Calculated properties

According to r²SCAN, an In atom (bonded to 6 O; to 5 O without the defect; 3.09 Å from the defect) at an O vacancy (charge 0; the missing O was bonded to 3 In and 1 Zn; nearest metals Zn at 1.7 Å, In at 1.8 Å, In at 2.6 Å, In at 3.1 Å and In at 3.3 Å) in amorphous InGaZnO4 (cooled at 3 K/ps) (remark: not checked against measurements; a learned potential made the glass; with the core hole its sign may differ) has a ΔE<sub>B</sub>(In 1s, initial state) with respect to the pristine-film In average of -0.14 eV and an In 1s binding energy shift without final-state effects, relative to the same atom in the absence of the defect of 0.12 eV.